Relaxed structures from a DFT study of these cases:
- an N vacancy with added O near the interface of SiO2 on Si3N4 (model 2)
- an N vacancy near the interface of SiO2 on Si3N4 (model 2)

They can include metastable forms and reference structures, such as a clean host or a free molecule. Learned potentials proposed many of the starting structures, and made any amorphous part.

A periodic cell (H17N80O72Si94, charge -3), relaxed in r2SCAN:
263
Lattice="11.3 0 0 0 11.3 0 -0.2279 0.9257 25.4412" pbc="T T T"
O 9.846 2.138 0.089
O 3.103 3.398 0.084
O 10.524 9.254 0.095
Si 1.486 0.673 0.169
H 6.258 4.979 0.422
N 7.206 5.141 0.745
H 2.439 9.174 0.735
N 2.05 5.852 0.842
O 10.61 6.534 0.8
Si 8.724 1.278 0.937
O 2.887 0.958 0.974
H 7.67 8.959 1.03
N 0.286 0.158 1.242
H 2.517 6.694 1.169
N 6.952 8.27 1.196
N 7.334 2.321 1.33
Si 0.222 9.708 1.321
Si 3.071 2.509 1.46
N 1.821 9.11 1.534
N 9.568 4.22 1.559
Si 7.26 6.596 1.656
Si 7.863 3.927 1.798
H 5.62 0.443 1.878
N 1.535 3.049 2.153
Si 1.695 4.851 2.21
Si 10.143 5.749 2.18
Si 5.987 1.781 2.387
N 4.49 2.769 2.429
N 5.75 6.644 2.426
N 9.205 0.828 2.533
Si 5.829 8.335 2.521
N 8.672 6.482 2.746
Si 10.809 0.192 2.838
N 10.773 9.773 2.825
N 4.279 8.931 2.92
N 0.332 5.598 3.025
H 5.287 6.029 3.07
Si 2.637 9.351 3.074
H 3.011 0.389 3.432
H 10.352 9.098 3.439
N 7.452 4.217 3.474
N 2.731 4.931 3.557
Si 1.075 2.457 3.866
Si 3.767 3.55 3.896
N 2.754 10.857 3.941
N 6.751 1.71 3.96
N 0.282 0.962 4.135
Si 8.42 1.174 4.054
N 6.457 8.868 4.075
Si 8.122 5.629 4.185
N 1.913 8.336 4.255
N 2.654 2.437 4.491
Si 1.167 5.104 4.495
H 1.006 8.736 4.517
Si 4.798 8.758 4.593
Si 6.665 3.307 4.723
N 0.296 3.657 4.855
N 5.012 3.749 5.031
N 9.172 2.38 5.08
N 6.929 6.388 5.144
N 9.491 5.4 5.21
N 4.199 7.186 5.182
N 8.758 11.211 5.22
Si 7.301 8.067 5.332
Si 2.535 7.407 5.548
Si 10.037 3.795 5.631
N 8.972 8.165 5.574
Si 3.192 10.921 5.652
N 1.694 5.924 5.819
N 4.331 9.73 5.853
N 11.09 9.951 5.894
Si 0.627 0.391 5.953
Si 9.425 9.787 6.007
Si 5.495 6.666 6.127
Si 2.479 2.112 6.183
N 3.847 1.045 6.332
Si 9.218 1.191 6.321
N 7.298 3.756 6.261
Si 9.521 6.691 6.465
N 6.239 8.169 6.714
N 1.892 10.712 6.699
Si 4.738 3.83 6.777
N 10.734 1.077 7.041
N 3.079 3.532 7.1
N 1.944 7.982 7.09
Si 0.931 9.377 7.113
Si 5.335 9.539 7.227
N 5.368 5.416 7.277
N 10.081 3.723 7.435
Si 7.083 5.09 7.412
Si 1.117 6.454 7.361
N 10.821 6.729 7.447
N 6.024 11.094 7.408
N 8.156 1.397 7.639
N 8.673 9.981 7.565
Si 4.847 1.039 7.694
N 5.527 2.591 7.728
Si 7.219 2.783 7.711
N 8.388 6.131 7.653
Si 7.573 11.154 8.095
Si 10.778 2.331 8.204
H 8.868 9.235 8.224
Si 9.207 4.824 8.529
Si 2.322 3.804 8.597
N 0.117 9.534 8.614
H 10.835 10.367 8.568
N 1.085 2.643 8.67
N 1.827 5.475 8.688
N 4.629 9.346 8.742
N 7.625 4.059 8.754
H 4.192 8.438 8.968
N 4.206 0.777 9.311
H 7.445 11.024 9.512
N 10.367 1.849 9.944
N 9.992 5.159 10.012
Si 2.213 6.402 10.049
Si 4.443 10.503 9.964
N 3.199 3.397 10.132
N 3.699 7.285 10.065
Si -0.003 8.801 10.136
Si 0.722 2.15 10.274
H 4.576 6.847 10.316
N 1.35 7.821 10.423
Si 3.526 1.747 10.539
N 9.709 8.075 10.552
H 7.032 8.326 10.551
N 1.911 1.121 10.87
Si 9.591 6.468 11.02
N 3.033 10.059 10.951
Si 2.87 8.392 11.121
N 5.704 10.701 11.149
N 7.835 1.594 11.216
N 0.726 3.526 11.264
Si 8.224 8.666 11.333
N 0.168 10.098 11.255
N 8.536 10.345 11.251
H 7.26 2.403 11.414
Si 9.506 1.884 11.504
Si 2.302 3.984 11.513
Si 10.676 4.462 11.472
N 2.316 5.627 11.594
O 8.047 6.233 11.65
Si 1.645 10.919 11.613
Si 7.258 11.359 11.642
N 4.403 1.619 12.111
Si 10.025 10.47 12.109
N 10.751 6.013 12.25
N 9.585 3.44 12.273
O 4.735 5.37 12.427
Si 5.101 11.383 12.586
N 10.248 0.784 12.656
N 3.278 7.864 12.703
Si 3.342 6.182 12.825
O 2.699 3.419 12.972
O 7.123 3.924 13.065
N 8.121 8.281 13.065
Si 7.829 6.629 13.28
N 6.643 11.456 13.325
H 3.639 8.525 13.373
N 1.532 11.131 13.355
Si 3.93 2.548 13.5
Si 5.797 4.75 13.479
O 4.094 10.529 13.503
Si 8.681 3.967 13.6
Si 10.508 6.387 13.923
Si 9.4 9.266 13.926
O 6.425 6.166 14.028
N 8.972 5.604 14.133
Si -0.098 11.376 14.093
O 4.967 3.572 14.254
Si 2.895 11.283 14.315
O 2.99 5.759 14.364
O 10.354 7.959 14.374
O 3.451 1.493 14.622
O 8.903 2.93 14.834
O 0.394 5.812 14.886
Si 7.046 11.063 14.931
O 8.376 10.11 14.993
O 0.349 1.146 15.313
Si 1.868 5.618 15.51
O 5.769 10.335 15.698
O 7.232 1.144 15.832
O 2.98 10.552 15.762
Si 8.374 2.231 16.185
O 1.867 4.141 16.195
Si 4.386 10.19 16.511
O 2.258 6.726 16.642
Si 11.095 0.957 16.821
O 9.523 1.346 16.927
O 4.173 8.647 16.953
O 7.878 3.493 17.14
O 3.071 2.09 17.323
Si 1.816 3.099 17.423
O 9.068 5.975 17.394
O 10.741 8.124 17.486
O 0.173 10.782 17.474
O 0.507 2.179 17.621
Si 3.039 7.723 17.643
O 4.445 11.143 17.828
Si 7.958 4.895 17.956
O 6.465 5.577 18.08
Si 0.319 9.323 18.187
Si 10.168 6.809 18.26
O 1.869 8.721 18.291
Si 3.817 1.189 18.424
O 3.993 6.797 18.636
O 0.151 5.914 18.727
O 1.891 3.939 18.808
O 5.003 2.117 19.023
Si 5.303 5.976 19.169
O 8.537 4.622 19.446
O 2.784 0.839 19.65
O 9.449 7.343 19.623
Si 0.901 4.842 19.697
O 10.918 9.505 19.676
O 4.736 4.609 19.84
O 8.839 2.161 20.103
Si 4.996 3.098 20.305
O 10.989 3.931 20.333
Si 9.384 3.689 20.445
O 6.042 6.785 20.38
Si 9.941 8.55 20.58
O 1.925 5.536 20.748
O 6.498 11.793 20.744
Si 7.538 1.725 20.978
O 6.477 2.979 20.975
Si 2.991 1.158 21.229
O 8.597 9.199 21.228
O 3.787 2.601 21.302
O 10.857 7.968 21.783
O 4.035 11.351 21.822
O 1.58 1.109 22.032
O 8.949 4.028 21.957
Si 5.95 6.529 21.989
Si 2.692 6.067 22.096
Si 5.626 11.335 22.076
O 4.324 6.277 22.221
O 2.162 7.585 22.249
O 6.161 9.859 22.319
O 8.21 1.341 22.409
O 6.666 5.21 22.55
Si 7.583 9.121 22.515
O 1.144 9.947 22.565
O 6.939 7.634 22.707
Si 0.837 8.376 22.684
Si 0.828 11.426 23.122
Si 7.939 4.442 23.163
O 2.137 5.046 23.217
O 5.925 0.93 23.413
O 10.512 11.563 23.357
O 8.428 9.837 23.718
Si 7.381 1.578 23.792
O 7.246 3.174 23.904
O 8.878 5.206 24.22
O 0.514 8.008 24.202
Si 9.391 10.972 24.444
O 1.014 2.839 24.551
Si 1.542 4.387 24.576
O 1.528 11.647 24.569
N 0.125 5.278 25.027
N 8.276 12.204 25.106
Si 9.852 4.669 25.438
Si 0.377 6.956 25.401

A periodic cell (H17N80O72Si94, charge -2, net moment 1 μB), relaxed in r2SCAN:
263
Lattice="11.3 0 0 0 11.3 0 -0.2279 0.9257 25.4412" pbc="T T T"
Si 10.087 3.723 0.002
Si 1.493 0.646 0.149
O 9.842 2.119 0.101
O 3.101 3.366 0.138
O 10.495 9.235 0.076
H 6.291 4.966 0.4
N 7.232 5.121 0.745
H 2.398 9.105 0.662
O 10.645 6.52 0.822
Si 8.695 1.264 0.913
N 2.076 5.798 0.884
O 2.894 0.914 0.961
H 7.625 8.941 0.957
N 0.293 0.127 1.229
H 2.568 6.624 1.212
N 6.948 8.232 1.189
N 7.319 2.312 1.348
Si 0.209 9.672 1.284
Si 3.065 2.451 1.492
N 1.802 9.058 1.479
N 9.577 4.199 1.57
Si 7.291 6.573 1.651
Si 7.871 3.911 1.808
H 5.651 0.401 1.909
N 1.533 2.967 2.208
Si 1.705 4.78 2.236
Si 10.168 5.722 2.187
Si 5.982 1.751 2.411
N 9.18 0.801 2.513
N 4.46 2.686 2.501
N 5.809 6.597 2.469
Si 5.83 8.286 2.509
Si 10.775 0.156 2.777
N 8.702 6.476 2.752
N 10.763 9.733 2.803
N 4.269 8.833 2.881
N 0.35 5.553 3.043
Si 2.653 9.32 2.989
H 3.042 0.339 3.098
H 5.333 5.961 3.081
H 10.159 9.075 3.268
N 7.47 4.219 3.495
N 2.724 4.829 3.608
N 2.846 10.88 3.729
Si 1.067 2.393 3.911
Si 8.423 1.189 4.032
N 6.759 1.71 3.979
Si 3.741 3.441 3.992
N 0.212 0.893 4.125
N 6.432 8.876 4.057
Si 8.136 5.64 4.185
N 1.92 8.348 4.211
H 0.976 8.686 4.393
Si 1.176 5.049 4.506
N 2.61 2.327 4.61
Si 4.768 8.767 4.569
Si 6.672 3.311 4.743
N 0.282 3.617 4.863
N 9.157 2.396 5.07
N 5.021 3.733 5.079
N 9.535 5.433 5.217
N 6.954 6.391 5.189
N 4.19 7.194 5.193
N 8.779 11.225 5.215
Si 7.255 8.087 5.316
Si 3.289 11.133 5.422
Si 2.53 7.439 5.518
N 8.928 8.194 5.538
Si 10.042 3.798 5.63
N 1.675 5.938 5.806
N 4.257 9.796 5.786
Si 0.362 11.467 5.791
N 11.074 9.827 5.941
Si 9.355 9.795 5.999
Si 5.486 6.683 6.148
N 4.085 1.13 6.27
Si 9.183 1.228 6.323
N 7.338 3.774 6.277
N 1.904 11.472 6.318
Si 2.55 1.994 6.352
Si 9.527 6.759 6.406
N 6.195 8.215 6.69
Si 4.787 3.846 6.841
N 10.737 1.089 6.956
N 2.008 8.034 7.082
N 3.151 3.565 7.17
N 10.956 7.21 7.208
Si 0.462 8.817 7.19
Si 5.268 9.588 7.186
N 5.438 5.448 7.308
N 10.141 3.748 7.434
Si 7.164 5.141 7.384
Si 1.21 6.459 7.35
N 6.056 11.083 7.431
N 8.687 9.993 7.566
Si 4.926 1.069 7.713
N 8.164 1.416 7.659
Si 7.247 2.818 7.747
N 8.541 6.134 7.662
N 5.581 2.631 7.824
Si 7.591 11.159 8.121
Si 10.837 2.315 8.17
H 8.967 9.316 8.266
Si 2.345 3.81 8.623
Si 9.236 4.779 8.575
H 11.083 10.508 8.619
N 1.104 2.656 8.699
N 1.756 5.487 8.698
N 4.548 9.38 8.694
N 0.089 9.544 8.67
N 7.661 4.106 8.764
H 4.075 8.488 8.893
N 4.196 0.799 9.295
H 7.506 11.024 9.535
N 10.368 1.844 9.912
Si 4.417 10.517 9.947
N 10.048 5.19 10.009
N 3.649 7.288 10.04
Si 2.165 6.409 10.082
N 3.196 3.421 10.162
Si -0.032 8.829 10.217
Si 0.714 2.155 10.291
H 4.537 6.856 10.259
Si 3.527 1.762 10.542
N 1.313 7.828 10.452
H 7.029 8.336 10.529
N 9.696 8.079 10.57
N 1.911 1.127 10.866
N 3.015 10.067 10.943
Si 9.588 6.474 11.042
Si 2.858 8.402 11.118
N 5.691 10.707 11.127
N 7.819 1.6 11.189
N 0.716 3.517 11.297
Si 8.204 8.679 11.335
N 0.156 10.123 11.305
N 8.531 10.354 11.269
H 7.247 2.407 11.409
Si 9.491 1.892 11.482
Si 2.293 3.979 11.548
Si 10.683 4.472 11.498
N 2.284 5.626 11.611
O 8.041 6.221 11.638
Si 1.647 10.94 11.635
Si 7.245 11.368 11.639
N 4.397 1.622 12.111
N 9.552 3.457 12.241
Si 10.006 10.493 12.166
N 10.741 6.021 12.273
O 4.703 5.362 12.426
Si 5.089 11.378 12.575
N 10.235 0.82 12.656
N 3.28 7.869 12.691
Si 3.323 6.189 12.835
O 2.69 3.41 13
O 7.101 3.927 13.046
N 8.084 8.271 13.054
Si 7.804 6.616 13.271
N 6.631 11.455 13.315
H 3.639 8.53 13.363
N 1.547 11.175 13.362
Si 3.933 2.543 13.514
Si 5.776 4.749 13.474
O 4.087 10.518 13.489
Si 8.656 3.961 13.588
Si 9.342 9.242 13.928
O 6.399 6.168 14.013
Si 10.481 6.384 13.953
N 8.945 5.597 14.13
Si -0.081 11.411 14.105
O 4.962 3.575 14.263
Si 2.909 11.281 14.326
O 2.961 5.77 14.368
O 10.306 7.957 14.393
O 3.489 1.48 14.637
O 8.889 2.92 14.813
O 0.371 5.82 14.909
Si 7.028 11.066 14.929
O 8.354 10.102 14.993
O 0.367 1.157 15.338
Si 1.85 5.62 15.529
O 5.755 10.333 15.688
O 7.223 1.146 15.821
O 2.977 10.534 15.76
Si 8.368 2.23 16.176
O 1.848 4.138 16.199
Si 4.382 10.18 16.518
O 2.251 6.724 16.656
Si 11.091 0.956 16.84
O 9.517 1.342 16.912
O 4.172 8.638 16.961
O 7.88 3.494 17.126
O 3.055 2.081 17.314
Si 1.805 3.094 17.43
O 9.071 5.97 17.403
O 10.741 8.117 17.504
O 0.161 10.777 17.491
O 0.492 2.18 17.645
Si 3.037 7.719 17.658
O 4.441 11.141 17.825
Si 7.957 4.89 17.958
O 6.463 5.569 18.082
Si 0.318 9.318 18.206
Si 10.17 6.799 18.276
O 1.87 8.722 18.302
Si 3.807 1.186 18.417
O 3.99 6.791 18.647
O 0.155 5.905 18.743
O 1.897 3.935 18.812
O 4.99 2.116 19.017
Si 5.301 5.969 19.173
O 8.531 4.605 19.447
O 2.77 0.833 19.64
O 9.452 7.325 19.643
Si 0.899 4.823 19.707
O 10.926 9.487 19.702
O 4.731 4.604 19.846
O 8.827 2.144 20.098
Si 4.985 3.09 20.304
O 10.984 3.907 20.33
Si 9.379 3.669 20.441
O 6.044 6.773 20.385
Si 9.94 8.534 20.599
O 6.483 11.78 20.734
O 1.918 5.495 20.778
Si 7.524 1.71 20.967
O 6.465 2.966 20.977
Si 2.977 1.148 21.218
O 8.589 9.188 21.23
O 3.775 2.59 21.3
O 10.836 7.952 21.822
O 4.016 11.338 21.814
O 1.563 1.093 22.021
O 8.949 4.006 21.957
Si 5.951 6.515 21.992
Si 2.698 6.049 22.105
Si 5.607 11.321 22.062
O 4.327 6.262 22.229
O 2.157 7.566 22.24
O 6.143 9.847 22.309
O 8.194 1.326 22.402
Si 7.565 9.11 22.505
O 6.672 5.2 22.56
O 1.131 9.924 22.569
O 6.929 7.624 22.716
Si 0.838 8.352 22.695
Si 0.813 11.407 23.103
Si 7.945 4.426 23.162
O 2.164 5.044 23.257
O 10.499 11.553 23.349
O 5.904 0.921 23.402
O 8.401 9.831 23.715
Si 7.359 1.567 23.776
O 7.248 3.163 23.915
O 8.894 5.183 24.222
O 0.565 7.979 24.228
Si 9.369 10.963 24.422
O 1.025 2.824 24.554
Si 1.559 4.369 24.597
O 1.515 11.621 24.554
N 0.143 5.252 25.064
N 8.253 12.192 25.098
Si 0.414 6.931 25.426

A periodic cell (H17N80O72Si94, charge -2, net moment 1 μB), relaxed in r2SCAN:
263
Lattice="11.3 0 0 0 11.3 0 -0.2279 0.9257 25.4412" pbc="T T T"
O 9.848 2.115 0.096
O 3.112 3.357 0.129
O 10.49 9.231 0.092
Si 1.502 0.639 0.154
H 6.301 4.968 0.403
N 7.245 5.122 0.743
H 2.407 9.11 0.662
O 10.663 6.518 0.817
Si 8.704 1.264 0.917
N 2.093 5.791 0.873
O 2.906 0.909 0.96
H 7.647 8.942 0.954
N 0.301 0.127 1.233
H 2.59 6.617 1.196
N 6.968 8.234 1.181
Si 0.217 9.672 1.291
N 7.331 2.314 1.351
Si 3.082 2.447 1.488
N 1.816 9.064 1.483
N 9.591 4.199 1.565
Si 7.308 6.576 1.646
Si 7.885 3.913 1.807
H 5.672 0.4 1.918
N 1.554 2.966 2.207
Si 1.726 4.779 2.229
Si 10.187 5.721 2.181
Si 5.999 1.752 2.416
N 9.197 0.808 2.516
N 4.477 2.685 2.498
N 5.827 6.604 2.467
Si 5.853 8.294 2.505
N 8.722 6.479 2.743
Si 10.79 0.16 2.782
N 10.776 9.737 2.812
N 4.296 8.848 2.879
N 0.37 5.553 3.036
Si 2.678 9.328 2.989
H 3.074 0.345 3.111
H 5.352 5.972 3.082
H 10.181 9.078 3.285
N 7.491 4.224 3.493
N 2.748 4.832 3.599
N 2.872 10.885 3.739
Si 1.094 2.397 3.912
Si 8.442 1.198 4.035
N 6.778 1.716 3.983
Si 3.765 3.446 3.99
N 6.461 8.887 4.05
N 0.238 0.9 4.122
Si 8.159 5.645 4.178
N 1.949 8.347 4.204
H 1.004 8.683 4.386
Si 1.201 5.053 4.499
N 2.636 2.334 4.615
Si 4.799 8.782 4.569
Si 6.696 3.318 4.744
N 0.307 3.622 4.86
N 9.179 2.402 5.071
N 5.046 3.742 5.077
N 9.559 5.439 5.206
N 6.982 6.4 5.181
N 4.225 7.206 5.187
N 8.801 11.234 5.213
Si 7.287 8.095 5.306
Si 3.32 11.138 5.433
Si 2.565 7.438 5.507
N 8.96 8.201 5.522
Si 10.065 3.807 5.624
N 1.714 5.936 5.798
N 4.3 9.808 5.796
Si 0.392 11.476 5.785
N 11.104 9.836 5.912
Si 9.386 9.803 5.985
Si 5.519 6.694 6.144
N 4.117 1.134 6.282
Si 9.21 1.232 6.324
N 7.367 3.785 6.276
N 1.932 11.481 6.322
Si 2.582 2.002 6.358
Si 9.553 6.765 6.392
N 6.234 8.224 6.684
Si 4.819 3.858 6.84
N 10.768 1.101 6.95
N 2.041 8.04 7.064
N 3.185 3.575 7.172
N 10.988 7.212 7.182
Si 0.491 8.817 7.153
Si 5.317 9.598 7.193
N 5.471 5.46 7.306
Si 1.243 6.466 7.338
N 10.169 3.767 7.426
Si 7.196 5.152 7.385
N 6.106 11.094 7.451
N 8.726 9.998 7.553
Si 4.971 1.081 7.719
N 8.2 1.426 7.67
Si 7.284 2.829 7.748
N 8.572 6.147 7.655
N 5.617 2.646 7.822
Si 7.644 11.161 8.141
Si 10.864 2.335 8.158
H 9.052 9.346 8.258
Si 2.376 3.83 8.62
Si 9.272 4.8 8.574
N 0.099 9.54 8.62
H 11.163 10.523 8.585
N 1.126 2.686 8.694
N 1.788 5.506 8.692
N 4.621 9.386 8.712
N 7.699 4.119 8.765
H 4.146 8.496 8.917
N 4.267 0.815 9.312
H 7.613 10.991 9.56
N 10.386 1.878 9.892
N 10.085 5.221 10.009
N 3.682 7.293 10.049
Si 4.497 10.531 9.96
Si 2.187 6.429 10.076
N 3.228 3.447 10.162
Si 0.004 8.863 10.182
Si 0.734 2.179 10.284
H 4.562 6.853 10.283
N 1.346 7.858 10.434
Si 3.572 1.787 10.538
H 7.087 8.406 10.513
N 9.739 8.111 10.569
N 1.956 1.16 10.828
N 3.079 10.085 10.931
Si 9.619 6.505 11.038
Si 2.887 8.422 11.11
N 7.836 1.588 11.221
N 0.21 10.201 11.191
N 5.754 10.71 11.163
N 0.729 3.528 11.309
Si 8.255 8.704 11.348
Si 9.502 1.928 11.448
H 7.245 2.391 11.397
N 8.617 10.364 11.393
Si 2.309 3.995 11.544
Si 10.702 4.501 11.509
N 2.274 5.644 11.606
O 8.059 6.264 11.613
Si 1.699 10.962 11.562
Si 7.303 11.359 11.73
N 4.425 1.63 12.121
N 9.547 3.488 12.219
N 10.742 6.05 12.295
Si 10.133 10.474 12.254
O 4.677 5.38 12.43
N 10.29 0.897 12.601
Si 5.115 11.384 12.596
N 3.271 7.891 12.695
Si 3.3 6.211 12.84
O 2.709 3.42 12.995
O 7.082 3.954 12.994
N 8.08 8.284 13.055
Si 7.8 6.626 13.251
N 1.596 11.24 13.297
H 3.642 8.548 13.365
N 6.639 11.447 13.382
Si 3.951 2.555 13.516
Si 5.766 4.771 13.459
O 4.096 10.526 13.499
Si 8.63 3.964 13.562
Si -0.032 11.52 13.895
O 6.389 6.191 13.988
Si 10.445 6.404 13.978
N 8.919 5.59 14.118
Si 9.198 9.257 14.085
O 4.971 3.596 14.267
Si 2.919 11.304 14.315
O 2.925 5.794 14.371
O 10.22 7.954 14.474
O 3.497 1.498 14.645
O 8.82 2.901 14.781
O 0.335 5.82 14.925
Si 6.936 11.04 15.024
O 8.109 9.92 15.225
O 0.274 1.013 15.3
Si 1.816 5.61 15.528
O 5.599 10.407 15.732
O 2.877 10.559 15.751
O 7.165 1.142 15.872
Si 8.319 2.23 16.165
O 1.828 4.11 16.16
Si 4.25 10.184 16.555
O 2.202 6.68 16.691
Si 11.03 0.909 16.821
O 9.475 1.344 16.898
O 4.072 8.627 16.944
O 7.85 3.5 17.113
O 3.038 2.079 17.324
Si 1.776 3.078 17.4
O 9.029 5.969 17.411
O 10.69 8.106 17.521
O 0.104 10.748 17.492
O 0.473 2.144 17.562
Si 2.978 7.694 17.679
O 4.296 11.092 17.898
Si 7.919 4.886 17.957
O 6.425 5.563 18.081
Si 0.266 9.298 18.227
Si 10.122 6.791 18.295
O 1.814 8.696 18.328
Si 3.739 1.182 18.457
O 3.96 6.791 18.663
O 1.835 3.92 18.78
O 0.108 5.901 18.761
O 4.947 2.082 19.051
Si 5.272 5.96 19.179
O 8.494 4.59 19.444
O 2.691 0.876 19.678
Si 0.859 4.806 19.701
O 9.408 7.317 19.665
O 10.876 9.483 19.719
O 4.703 4.589 19.842
O 8.793 2.129 20.1
Si 4.956 3.082 20.321
O 10.95 3.883 20.322
Si 9.344 3.655 20.438
O 6.025 6.756 20.39
Si 9.894 8.529 20.618
O 1.896 5.459 20.767
O 6.457 11.767 20.756
Si 7.497 1.698 20.979
O 6.438 2.956 20.987
O 8.546 9.187 21.248
Si 2.942 1.169 21.252
O 3.748 2.606 21.331
O 10.798 7.957 21.841
O 3.988 11.353 21.827
O 8.923 3.999 21.954
Si 5.927 6.506 21.998
O 1.533 1.109 22.057
Si 2.673 6.035 22.088
Si 5.578 11.325 22.086
O 4.301 6.252 22.221
O 2.124 7.551 22.199
O 8.175 1.321 22.412
O 6.107 9.85 22.35
Si 7.53 9.109 22.53
O 6.655 5.197 22.572
O 1.119 9.921 22.564
O 6.893 7.622 22.727
Si 0.821 8.348 22.686
Si 0.794 11.397 23.119
Si 7.933 4.424 23.168
O 2.153 5.037 23.25
O 5.885 0.929 23.421
O 10.481 11.539 23.362
O 8.381 9.822 23.736
Si 7.346 1.565 23.79
O 7.24 3.162 23.927
O 8.898 5.178 24.217
O 0.582 7.973 24.223
Si 9.355 10.952 24.439
O 1.032 2.814 24.556
Si 1.565 4.359 24.595
O 1.506 11.605 24.566
N 0.15 5.246 25.062
N 8.246 12.189 25.109
Si 9.866 4.646 25.438
Si 0.428 6.924 25.42
